First-principles data

We ran ωB97M-V/SMD//B3LYP-D4 with no outer waters on [Hf(OH)4(H2O)2](aq) + C6H6O3 ⇌ [Hf(C6H5O3)(OH)3(H2O)](aq) + 2 H2O (ligand, in any protonation state: maltolate) (remark: not checked against measurements, and ωB97M-V/SMD's mean absolute error on binding constants is 9.3 log units) and found that its log Keq at 25 °C is 8.9 and its standard Gibbs free energy of reaction at 25 °C is -50.5 kJ/mol.
When Ca at the Si position in CoSi2 (cobalt disilicide) (space group Fm-3m, #225) is calculated with RPBE on r2SCAN geometries (remark: not checked against measurements), the Ca impurity formation energy, referenced to bulk Ca and bulk Si is 2.84 eV.
We ran scalar-relativistic CCSD(T) on a two-atom system of uncharged Lu and Hg in free space (vs. Ecm, classical scattering on the repulsive part of V(r), lowest state found) (remark: not checked against measurements) and found that its momentum transfer cross-section σmt at a collision energy of 100 eV is 5.62 Å² and its momentum transfer cross-section σmt at a collision energy of 300 eV is 3.67 Å².
We ran DFT-r2SCAN on the F-43m GaAs host with scandium incorporated at 3.12% of the gallium lattice positions (6.9×10²⁰ cm⁻³) (without spin-orbit coupling, periodic arrangement of neutral dopant atoms, undoped bulk r2SCAN cell dimensions) (remark: not checked against measurements) and found that its host-core-aligned shift of the valence band maximum (VBM) with doping is -0.073 eV, its unfolded spectral weight of the valence band maximum is 96 %, its atom-projected weight of Sc at the valence band edge EV is 4.0 %, its host-core-aligned shift of the conduction band minimum (CBM) with doping is 0.047 eV, its unfolded spectral weight of the conduction band minimum is 91 % and its projection of the CBM state onto Sc is 0.1 %.
We ran r2SCAN molecular dynamics on one impact of a neutral 15 eV Ar atom on reconstructed amorphous Al2O3 with F (θi = 0°, b = 1.32 Å from F at +0.7 Å and 1.45 Å from Al at −0.5 Å relative to the top, T_slab = 0 K) (remark: not checked against measurements; one trajectory, not a mean; a learned potential made the glass) and found that its exit energy of the reflected Ar is 2.59 eV, its fraction of incident energy retained by the reflected Ar is 17.2 %, its exit angle of the scattered Ar from the surface normal is 42 ° and its angle between the incident and final velocities of the scattered Ar is 138 °.
We ran r2SCAN ΔSCF on r2SCAN+rVV10 geometries on an O atom (bonded to S, and to Ru of the surface) of intact adsorbed SO2 on H/Ru(0001) (1 ML, fcc hollow) (at a coverage of 0.99/nm²) (remark: a bond of the surface opens) and found that its O 1s binding energy (referenced to the Fermi level, calibrated to one measured line) is 530.21 eV.
When As on N's site next to Ca on Ga's site in wurtzite GaN (space group P63mc) (charge +2, spin 1/2, about C1 symmetry, nucleus: N with 1 As at 1.88 Å, 2 Ga at 1.95 to 1.96 Å and 1 Ca at 2.22 Å, 1.88 Å from the atom with the most spin) is calculated with r2SCAN on HSE06 geometries (remark: in a test radical the isotropic part was over 25% off the all-electron value), the isotropic part of the nitrogen-14 hyperfine tensor is 7.13 MHz and the axial part b of the ¹⁴N hyperfine interaction (A∥ = a_iso + 2b) is 5.57 MHz.
We ran r2SCAN+rVV10 on the band of the rock of CH3 bonded to N (the highest in wavenumber of 3 such; one mode per cell) at the reacting site after the step SiMe3(NMe2) → SiMe3* + NMe2* on bare MgO(100) (lateral cell size 1.4 nm²) (remark: such values missed their lab check in r2SCAN+rVV10; the product may have lower forms) and found that its ω_harm is 1226 cm⁻¹ and its harmonic freq. (deuterated, H → D) is 1060 cm⁻¹.
When the TaN (22-45) twin boundary (WC type) is calculated with PBEsol + Landauer transport (remark: the same calculation in r2SCAN missed its lab check on pure metals' clean boundaries; a lower structure may exist; sensitive to the cell, as the crystal has few channels; its magnetic state is unsure), the area-specific resistance is 60.5 fΩ m², the mean electron reflection probability is 69.7 % and the G/A (Landauer) is 0.01152 ×10¹⁵ S/m².
When an O atom (neighbours Zn at 1.84 Å (which has 3 O), Zn at 1.94 Å (4 O), Zn at 1.96 Å (4 O), Zn at 2.24 Å (4 O); 3.4 Å from the defect) at an O vacancy holding one H (charge +1; as H on metal; the missing O was bonded to 4 Zn; nearest metals Zn at 1.9 Å, Zn at 2.0 Å, Zn at 2.1 Å, Zn at 2.7 Å and Zn at 3.4 Å) in amorphous In-Zn-O with In:Zn = 1:3 is calculated with r2SCAN ΔSCF (remark: not checked against measurements; a learned potential made the glass; without the cell's charged background, about 0.2 eV higher per unit of positive charge), the O 1s chemical shift in binding energy, referenced to the average of all O sites in the defect-free film is 0.40 eV.
We ran r2SCAN+rVV10 on a shorted FeCAP made of (001)-oriented Pca21 Hf0.5Zr0.5O2 and (100)-oriented, oxygen-terminated IrO2 electrodes (8 cation planes thick, ordered alloy, rutile IrO2 strained to fit the film, abrupt single-domain model, polarization counted from cubic fluorite, with 1 O removed for each outermost cation at its top interface, polarized toward the top interface, planes counted from the interface that the polarization points away from) (remark: not checked against measurements; some inner layers became tetragonal or distorted; an electrode reconstructed) and found that its electronic density of states D(EF) in cation layer 1 is 0.046 per eV per cation, its electronic density of states D(EF) in cation layer 2 is 0.0029 per eV per cation, its electronic density of states D(EF) in cation layer 3 is 0.00032 per eV per cation, its electronic density of states D(EF) in cation layer 4 is 2.4e-05 per eV per cation, its electronic density of states D(EF) in cation layer 5 is 2e-05 per eV per cation and its electronic density of states D(EF) in cation layer 6 is 0.00026 per eV per cation.
When an extra Sn atom in amorphous La2O3 (charge 0, mean over cells' lowest sites) is calculated with DD-PBE0 on r2SCAN geometries (remark: not checked against measurements; a learned potential made the glass; the glass settled further in some cells; this method may prefer other sites), the solution energy referenced to the isolated Sn atom is -1.39 eV.
We ran DFT-r2SCAN on Er at the C position in Si2CN4 (silicon carbodiimide nitride) (space group Aea2, #41) (remark: this charge state isn't settled) and found that its nearest-neighbour Er–N distance, charge state +3 is 2.30 Å, its off-centre displacement of the Er atom at charge +3 is 2.27 Å, its nearest-neighbour Er–N distance, charge state +2 is 2.17 Å, its off-centre displacement of the Er atom at charge +2 is 2.44 Å, its nearest-neighbour Er–N distance, charge state +1 is 2.13 Å and its off-centre displacement of the Er atom at charge +1 is 2.34 Å.
When the reaction N-AlMeCl* + H → N-AlMe* + HCl (ligand's removal by a hydrogen atom; following N-H* + AlMe2Cl → N-AlMeCl* + CH4; the grafted Al is bonded to one N and one NH2 of the surface) on NH2/H-terminated AlN(10-10) (one NH2 per surface Al, one H per surface N) (periodic cell with a 0.93 nm² cross section) is calculated with RPBE//r2SCAN+rVV10 (remark: not checked against measurements; a lower path may exist; no saddle was found), the barrier height ΔE‡ referenced to the adsorbed reactant state is 1.05 eV.
When B diffusion along the Σ5 (210)[001] symmetric tilt grain boundary in bcc Mo is calculated with DFT-r2SCAN (remark: this method missed its lab check; may depend on the cell's width), the energy difference between interstitial B and the most stable state of B there is 0.03 eV.
When C on O's site next to a vacancy of O in HfO2 (space group Pca21) (charge +1, spin 1/2, on the O site with 4 Hf at a mean 2.18 Å and the O site with 4 Hf at a mean 2.18 Å, about C1 symmetry, nucleus: Hf with 7 O at 2.02 to 2.25 Å, 4.45 Å from the atom with the most spin) is calculated with DFT-HSE06 (remark: this charge is never the stable one; the electron may be partly the host's own; the isotropic part lacks core polarization), the ¹⁷⁷Hf A-tensor eigenvalue of smallest magnitude is 16.8 MHz, the ¹⁷⁷Hf HFC principal value Aii (second largest in magnitude) is 17.0 MHz and the ¹⁷⁷Hf A-tensor eigenvalue of largest magnitude is 21.4 MHz.
When the Ruddlesden-Popper phase Sr5Ti4O13 with 2 Ba substituted for Sr in a cell of 2 formula units (lowest arrangement found, stress-free, space group Aea2, the ideal Ruddlesden-Popper cell's axes a ≤ b, single domain at 0 K and fixed strain) is calculated with DFT (LDA) (remark: the same calculation in r2SCAN+rVV10 missed its lab check; a very soft mode makes the permittivity uncertain along one axis; functionals disagree on whether it's polar; the cell is polar, so this may be a frozen ferroelectric's response), the lowest principal value of the static dielectric constant κ is 47.9, the intermediate principal static dielectric constant is 730 and the static dielectric constant κ along the highest-permittivity principal axis is 1030.
We ran optB86b-vdW on r2SCAN geometries on Cd at the Ti position in TiC (titanium monocarbide) (space group Fm-3m, #225) (remark: not checked against measurements) and found that its Cd impurity formation energy, referenced to bulk Cd and bulk Ti is 7.83 eV.
When the Σ13 (510)[001] symmetric tilt grain boundary in C11b WSi2 is calculated with LAK + Landauer transport (remark: the same calculation in r2SCAN missed its lab check on pure metals' clean boundaries; sensitive to the cell, as the crystal has few channels), the area-specific resistance is 7.48 fΩ m², the mean electron reflection probability is 48.7 % and the G/A (Landauer) is 0.06506 ×10¹⁵ S/m².
We ran optB88-vdW on rev-vdW-DF2 geometries on an ordered monolayer of the amine C18H39N (R-NH2 → RNH2*, R = octadecyl) on wurtzite ZnO, clean (10-10) surface (packing density 3.98 molecules/nm², 2 per supercell) (remark: not checked against measurements) and found that its energy of reaction per attached molecule starting from the unfunctionalised substrate and the gas (negative if downhill) is -3.51 eV.
When the sublimation 1/2 Hf2(C6H15NSi)2(NMe2)4(s) → HfC10H27N3Si(g) (C6H15NSi has SMILES CC(C)(C)[Si](C)(C)[N-2]) (crystalline molecular solid, P21/c symmetry, primitive-cell Z = 2) is calculated with rev-vdW-DF2 (remark: this method missed its lab check on differences between like compounds), the zero-point energy difference (gas − solid) is -1.9 kJ/mol.
When the etch step (*Si)2(*SiH)Si(NH2) + H2O(g) + H2O(g) → (*Si)2Si(NH2)(OH) + *SiH2 + H2O(g) (H2O breaking the Si-Si dimer bond, with a second H2O as the proton's relay) on Si(100)-2×1 with each dimer capped by one NH2 and one H and all NH2 aligned along one side of the row (periodic slab with a lateral area of 1.18 nm²) is calculated with HSE06-D3(BJ)//r2SCAN+rVV10 (remark: not checked against measurements), the E_coads (both molecules before reaction, negative when bound) is -1.09 eV, the reaction energy from separated reactants to separated products is -0.90 eV, the E(adsorbed products) − E(separated reactants) is -1.36 eV and the desorption energy of the gas-phase product is 0.46 eV.
When an ordered monolayer of the phosphonic acid C4H11O3P (R-PO(OH)2 → RPO3* + H2, R = butyl) on bare RuAl(110) (3.99 molecules per nm², 1 per cell) is calculated with rev-vdW-DF2 (remark: this kind of calculation missed its lab check; r2SCAN+rVV10's magnetism here may be an artefact; such tilts were far too large), the angle between the chain axis and the surface normal is 47 °.
When Re (rhenium) (space group P63/mmc, #194) (tensile loading in the [0001] direction, uniaxial stress state) is calculated with RPBE (remark: not checked against measurements; in r2SCAN the structure is unstable, or nearly so, even before it's strained; earlier instabilities weren't tested), the nominal tensile strain at the stress maximum is 20 %.